- third transition state in the aqueous oxidation of the Ge-Si bond of Ge(OH)F2-SiH3 (a cluster model of SiGe) by HO2⁻, 3 further explicit waters, etchant at 1 mol/L, multistep oxidation; at this point: 2 Ge-O bonds form and O-O breaks: B3LYP-D4/C-PCM Ge–Si(leaving group) distance 4.577 Å, magnitude of the unstable-mode frequency 446 cm⁻¹, germanium–oxygen separation along the forming bond 2.315 Å, entering group–reaction centre–leaving group angle 21 °
- second transition state in the aqueous oxidation of the Ge-Si bond of Ge(SiH3)3-SiH3 (a cluster model of SiGe) by H2O2 with NH3, 3 further explicit waters, etchant at 1 mol/L, its parts already together, multistep oxidation; at this point: Ge-Si breaks: B3LYP-D4/C-PCM Ge–Si(leaving group) distance 3.154 Å, magnitude of the unstable-mode frequency 35 cm⁻¹
- second intermediate in the aqueous cleavage of the Ge-Si bond of GeH(OH)2-SiH3 (a cluster model of SiGe) by OH⁻ with N(CH3)4⁺, 3 further explicit waters, etchant at 1 mol/L, its parts already together, associative path; at this point: with the bond broken and a new group on the center: B3LYP-D4/C-PCM Ge–Si(leaving group) distance 5.901 Å
- first intermediate in the aqueous oxidation of the Ge-Si bond of Ge(OH)3-SiH3 (a cluster model of SiGe) by H2O2 with HF, 3 further explicit waters, etchant at 1 mol/L, its parts already together, multistep oxidation; at this point: with the bond whole: B3LYP-D4/C-PCM Ge–Si(leaving group) distance 2.805 Å
- second saddle point on the aqueous HO2⁻ oxidation pathway of the Ge-Si bond of Ge(SiH3)F2-SiH3, a cluster model of SiGe, 3 further explicit waters, etchant at 1 mol/L, multistep oxidation; at this point: Si-O forms and Ge-O breaks: B3LYP-D4/C-PCM Ge–Si(leaving group) distance 2.415 Å, magnitude of the unstable-mode frequency 65 cm⁻¹